| Compound | Space group | Method | Volume [Å3/atom] |
|---|---|---|---|
| BaMgGa₂C₆ | R3m | r²SCAN | 14.5 |
| CrBrCl₂ | C2/m | r2SCAN+rVV10 | 23.6 |